Computed values

A neutral vacancy on the Nb sublattice (V_Nb) in TaNb2N3 [P-6m2, no. 187] (24-atom cell, chemical potentials of the pure elements) was studied in LDA, where its formation energy E_f equals 4.3 eV.
Within r²SCAN, a neutral vacancy on the Ti sublattice (V_Ti) (site 3 of 3) in Ti3NbC2 [Imm2, no. 44] (24-atom cell, chemical potentials of the pure elements) is found to have a formation energy E_f of 4.6 eV.
A neutral H interstitial in Al2AsSb [R3m] (28-atom cell, from the pure elements) was studied in PBEsol, where its formation energy E_f equals 1.2 eV.
Within PBEsol, a neutral vacancy on the N sublattice (V_N) in TiMoN [P3m1, no. 156] (27-atom cell, chemical potentials of the pure elements) is found to have a formation energy E_f of 3.3 eV.
Neutral interstitial In (In_i) in InGa3S6 [R3, no. 146] (30-atom cell, chemical potentials of the pure elements) was studied in LDA (remark: doubtful: it includes the strain energy of another functional's geometry), where its formation energy E_f equals 0.5 eV.
A neutral O interstitial in Cu3Se2 [Cm] (30-atom cell, Cu-rich) was studied in r²SCAN, where its formation energy E_f equals 0.1 eV.
A neutral vacancy on the Ga sublattice (V_Ga) (site 1 of 3) in InGa3AlP5 [R3m, no. 160] (40-atom cell, chemical potentials of the pure elements) was studied in r2SCAN+D3(BJ)-ATM (remark: doubtful: it includes the strain energy of another functional's geometry), where its formation energy E_f equals 4.6 eV.
A neutral vacancy on the Si sublattice (V_Si) in FeB-type HfSi (silicon-rich, 32 atoms/cell) was studied in LAK (remark: doubtful: it includes the strain energy of another functional's geometry), where its formation energy E_f equals 2.3 eV.
Within LDA, neutral antisite Cu on the Mg sublattice (Cu_Mg) (next to 12 Cu and 4 Mg) in Mg3CdCu8 [P-4m2, no. 115] (24-atom cell, chemical potentials of the pure elements) (remark: doubtful: it includes the strain energy of another functional's geometry) is found to have a formation energy E_f of 1.0 eV.
Within PBEsol, a neutral vacancy on the As sublattice (V_As) in GaAs [I-4m2, no. 119] (-3% biaxial (001) strain, 32-atom supercell, As-rich conditions) (remark: doubtful) is found to have a formation energy E_f of 2.4 eV.
A neutral vacancy on the Ba sublattice (V_Ba) (site 2 of 2) in Ba2SrTi3O9 [P4mm, no. 99] (30-atom cell, chemical potentials of the pure elements) was studied in MACE-MPA-0 (machine-learned potential), where its formation energy E_f equals 8.1 eV.
Neutral antisite Hf on the Fe sublattice (Hf_Fe) in C15 HfFe2 (iron-rich, 24 atoms/cell) was studied in SevenNet-l3i5 (machine-learned potential), where its formation energy E_f equals 2.7 eV.